First-principles data

We ran r2SCAN+rVV10 on the reaction O-Co(C5H5)* + HCOOH → O-Co(O2CH)* + CpH (co-reactant's ligand exchange; following O-H* + CoCp2 → O-Co(C5H5)* + CpH; the grafted Co is bonded to one O and one OH of the surface) on α-cristobalite SiO2(101) with 4.9 single silanols per nm² (1.63 nm² cell) (remark: this method missed its lab check on barriers; a lower path may exist; a spin crossing wasn't calculated; the reference surface isn't in its lowest form) and found that its barrier for the back reaction of the adsorbed products is 0.17 eV. When the gas-phase dissociative ionization e⁻ + PtCpMe3 → PtCpMe2⁺ + CH3 + 2 e⁻ is calculated with PBE0-D3(BJ)//ωB97X-D3(BJ) (remark: not checked against measurements), the 0 K thermochemical threshold energy is 9.08 eV. We ran PBEsol ΔSCF on r2SCAN+rVV10 geometries on a Pt atom (in a molecule with no bond to the surface; bonded to 8 C) of intact adsorbed Pt(MeCp)Me3 on hydroxyl-terminated α-Al₂O₃(0001) at a bridging OH coverage of 15.3 nm⁻² (coverage 0.73 per nm²) (remark: its lab check passed, but had no case like this; its calibration, in a metal, may not carry over; less sure for a transition metal in a compound) and found that its BE(Pt 4f7/2) relative to E_vac of the surface prior to adsorption (single-line experimental calibration) is 77.94 eV. We ran r2SCAN-D4//ωB97X-D3(BJ) on the gas-phase ion-pair formation e⁻ + CoCp(PF3) → CoCp⁺ + PF3⁻ + e⁻ (remark: not checked against measurements) and found that its 0 K thermochemical threshold energy is 9.20 eV. We ran rev-vdW-DF2 on Sn_4 on bare Ge(100)-p(2×2) with tilted (buckled) dimers (lowest form found, unreacted with the surface) (remark: the same calculation in r2SCAN+rVV10 missed its lab check; the program warned about an electronic state; the flat form isn't level) and found that its energy released per atom on forming the adsorbed cluster from free gas-phase atoms (positive if exothermic) is 3.42 eV. When an H atom (of a hydroxyl; nearest O at 0.988 and 1.80 Å; its O has Zn at 2.14 Å (which has 4 O), In at 2.24 Å (6 O), In at 2.38 Å (6 O)) at interstitial H (charge -1; as a hydroxyl; nearest metals In at 2.6 Å, In at 2.6 Å, In at 2.8 Å, In at 2.9 Å and Zn at 2.9 Å) in amorphous In-Ga-Zn oxide (In:Ga:Zn = 10:1:1) is calculated with LAK on r2SCAN geometries (remark: such values missed their lab check, which had only other elements; a learned potential made the glass; metals trap two of the electrons, and in HSE06 such forms are almost never as stable as charge +1; includes a lasting rearrangement of the glass), the C_Q (e²qQ/h) of ²H is 0.222 MHz and the η_Q is 0.06. We ran rev-vdW-DF2 on the reaction 2 Ni(iPr-amd)2(g) + 1/2 Si2Cl6(g) + 15/2 H2(g) → Ni2Si(s) + 4 CH3CH(CH3)NCHCH3(g) + 4 CH3CHCH2(g) + 3 HCl(g) + 4 NH3(g) (iPr-amd: N,N'-diisopropylacetamidinate) (remark: this method missed its lab check, putting depositions too far uphill) and found that its ΔE_rxn (electronic) is -0.02 eV, its Gibbs reaction energy at 200 °C, all gases at 1 bar each is -4.94 eV, its Gibbs reaction energy at 300 °C, all gases at 1 bar each is -6.06 eV and its Gibbs reaction energy at 400 °C, all gases at 1 bar each is -7.13 eV. When an O atom (bonded to 1 Si at 1.64 Å and 2 Hf at 2.08 to 2.20 Å; bonded to the added Si; 4.3 Å into the amorphous HfO2 from the electrode's outer plane) at Si on Hf's site (3.0 Å into the amorphous HfO2 from the electrode's outer plane) in a stack of TaN(001)/amorphous HfO₂/TaN(001) with an excess of 4.8 O atoms nm⁻² is calculated with PBEsol ΔSCF on r2SCAN geometries (remark: atoms' shifts narrowly missed their lab check; one small model of the interface; the stack has a lower, rebuilt form; includes a wider rearrangement of the stack), the O 1s CLS vs. the same atom with the defect absent is 1.00 eV, the O 1s ΔBE, initial-state part (with defect minus without, same atom) is 0.37 eV and the final-state (screening) contribution to the O 1s binding energy shift relative to the same atom in the defect-free structure is 0.63 eV.